ZrSiTe, sheet by r2SCAN → work function 4.83 eV
ReMoS4 (No. 164) by PBEsol (remark: doubtful: it includes the strain energy of another functional's geometry) → formation energy -0.82 eV/atom
WReSeTe3 (No. 6) by optB88-vdW → volume 25.7 Å³/atom
La2CoCuSb4 (No. 115), -1.5% biaxial strain in the (001) plane by WC → density of states within about 0.2 eV of the Fermi level 0.700 states/eV per atom, spin polarisation near the Fermi level -34.10 %
NbMo2Si6 (No. 21) by BLYP → calculated band gap 0.00 eV
Sn4Se5S3 (No. 8) by PBE+D3(BJ) (remark: doubtful) → static dielectric constant 19.2
Mg2Zn2S3Se (No. 156), +1.6% biaxial strain in the (0001) plane, other dimensions held by PBEsol → static dielectric constant 8.5
Mn2GaB (No. 31) by PBEsol → formation energy -0.08 eV/atom
Ta3NbO10 (No. 6) by PBE0@PBE → calculated band gap 4.61 eV
PbSc2B2O7 (No. 155), -2% uniaxial strain along [0001] by r2SCAN → lattice constant a 5.209 Å, lattice constant c 25.63 Å, density 3.563 g/cm³, mean distance to the nearest neighbour 1.605 Å, shortest distance from Pb to its first shell of neighbours 2.585 Å, longest distance from Pb to its first shell of neighbours 2.585 Å
AgYF2I2 (R3m) by r2SCAN+rVV10+SOC → hole mass (harmonic mean over directions) 0.602 m_e
H4MnO2BrCl (No. 8) by PBE+U (remark: doubtful) → hole mass (harmonic mean over directions) 1.350 m_e